Calculated properties

We ran r2SCAN on Nb3Mo2C (P4/nmm) and found that its formation energy from the elements is -0.23 eV/atom. We ran r2SCAN+rVV10 on SbAsSe3 (P31) and found that its density ρ is 5.07 g cm⁻³, its energy above the lowest-energy combination of other phases is 56 meV per atom and its crystal binding energy relative to isolated atoms is 2.95 eV/atom. When LaPdCu2 (Pmma) is calculated with the RPA on formation and cohesion (on r2SCAN's orbitals), the RPA formation energy is -0.40 eV/atom. We ran PBEsol+DMFT at 600 K with a fixed double counting, paramagnetic on MoRu3 (P6_3/mmc) and found that its DMFT-calculated electronic gap of the paramagnet is 0.0 eV, its mass renormalisation factor within DMFT is 1.14, its DMFT Sommerfeld coefficient Cel/T per formula unit is 11.2 mJ/(mol K²), its max. local √⟨m_z²⟩ (DMFT) is 1.77 μB and its maximum persistent local moment μ_loc (one Cartesian component, paramagnetic DMFT) is 0.09 μB. When NaCdInBi2 (P2/m) is calculated with r2SCAN+rVV10, the modulus of rigidity (G) is 13 GPa and the Young's modulus is 34 GPa. We ran r2SCAN+U on CoGaGeO5 (P2_1/c) and found that its density ρ is 5.81 g cm⁻³ and its energy above the lowest-energy combination of other phases is 31 meV per atom. When the (211) surface of Cs2CuGaCl6 (Fm-3m) is calculated with r2SCAN (remark: perhaps lowered by a distortion), the E_surf is 0.11 J m⁻². When CuHfSnO5 (P3m1) is calculated with r2SCAN+rVV10, the total magnetic moment per atom is 0.00 Bohr magnetons per atom. When Ba3IrO6 (R-3) is calculated with r2SCAN, the spin-spiral energy gain over the lowest collinear state is 2.7 meV per magnetic atom, the spin-spiral rotation angle per unit length is 213 ° per nm, the spin-spiral period is 17 Å and the departure from collinearity between the closest mutually rotated neighbouring moments in the spiral is 63 °. When L10 FePt (P4/mmm) is calculated with r2SCAN with spin-orbit coupling, self-consistent, the magnetic anisotropy energy density K calculated self-consistently with r²SCAN is 10.15 MJ/m³ and the MCA energy per magnetic atom calculated self-consistently with r²SCAN is 1.762 meV. We ran r2SCAN on NbV5Zn2 (P-4m2) and found that its formation energy from the elements is 0.00 eV/atom. When wolframite-type magnesium molybdate is calculated with r2SCAN, the density ρ is 4.69 g cm⁻³, the energy above the lowest-energy combination of other phases is 6 meV per atom and the crystal binding energy relative to isolated atoms is 5.60 eV/atom. We ran r2SCAN+rVV10 on the (20-3) face of Sc2Ti3Sb2S12 (C2/m) (remark: may be polar) and found that its E_surf is 0.54 J m⁻². Measurements on AgGaS2 (I-42d) find a band gap of 2.6 eV. When chalcopyrite silver gallium sulfide (I-42d) is calculated with HSE06, the calculated Eg is 2.25 eV. When Cr2Sn2S5 (P2/c) is calculated with HSE06+D3, the total magnetic moment per atom is 0.00 Bohr magnetons per atom. When FeTe2 (C2/m) is calculated with r2SCAN, the total magnetic moment per atom is 0.00 Bohr magnetons per atom. When Ba2O(O2) (C2/m) is calculated with r2SCAN, the density ρ is 5.77 g cm⁻³, the energy above the lowest-energy combination of other phases is 3 meV per atom and the crystal binding energy relative to isolated atoms is 4.87 eV/atom. When Li2CuScN2 (P-4m2) is calculated with PBEsol, the average volume per atom is 10.2 A^3/atom. When MnTiO4 (I4_1md) is calculated with r2SCAN, the density ρ is 4.71 g cm⁻³, the energy above the lowest-energy combination of other phases is 27 meV per atom and the crystal binding energy relative to isolated atoms is 5.85 eV/atom. When CrTa17N9 (Cm) is calculated with r2SCAN, the density ρ is 15.21 g cm⁻³, the energy above the lowest-energy combination of other phases is 36 meV per atom, the crystal binding energy relative to isolated atoms is 7.72 eV/atom and the total density of states (TDOS) at EF is 0.34 per eV per atom. We ran HSE06 on OsBeSi (Pnma) and found that its calculated Eg is 1.20 eV. We ran r2SCAN on Ti3GaN (Pm-3m) and found that its formation energy from the elements is -1.06 eV/atom. When Au2HfO5 (I4_1/amd) is calculated with r2SCAN, the density ρ is 11.25 g cm⁻³, the energy above the lowest-energy combination of other phases is 286 meV per atom, the crystal binding energy relative to isolated atoms is 4.66 eV/atom and the total density of states (TDOS) at EF is 0.10 per eV per atom. We ran r2SCAN+U on Ni3Fe2CrO7F (Imma) and found that its max. atomic moment is 3.74 μB, its saturation magnetic polarisation Js is 0.00 T and its min(E_non-FM) − EFM is -127 meV per magnetic atom. We ran r2SCAN+DMFT at 600 K with a fixed double counting, paramagnetic on MnFeN2 (P-4m2) (double counting: fixed, bands: r2scan, kelvin: 600) and found that its DMFT-calculated electronic gap of the paramagnet is 0.0 eV, its maximum persistent local moment μ_loc (one Cartesian component, paramagnetic DMFT) is 0.62 μB and its max. local √⟨m_z²⟩ (DMFT) is 1.98 μB. We ran r2SCAN on Al2VO4 (P4_122) and found that its total magnetic moment per atom is 0.00 Bohr magnetons per atom. When ScTaO3S (P2/c) is calculated with r2SCAN+rVV10, the density ρ is 6.35 g cm⁻³, the energy above the lowest-energy combination of other phases is 61 meV per atom and the crystal binding energy relative to isolated atoms is 7.00 eV/atom. We ran r2SCAN+rVV10 on the (301) surface of ZrSe2S (Pnma) and found that its E_surf is 0.32 J m⁻². When MnCr2VTe6 (P-31c) is calculated with r2SCAN, the density ρ is 6.23 g cm⁻³, the energy above the lowest-energy combination of other phases is 23 meV per atom, the crystal binding energy relative to isolated atoms is 3.35 eV/atom and the total density of states (TDOS) at EF is 0.32 per eV per atom. When molybdenum(III) oxide (Pbcn) is calculated with r2SCANh, the calculated Eg is 1.65 eV. When LaCo (I4_1/amd) is calculated with r2SCAN, the average volume per atom is 24.7 A^3/atom. When KBaRuH6 (I-4m2) is calculated with r2SCAN (remark: the magnetic order is undecided), the total magnetic moment per atom is 0.11 Bohr magnetons per atom.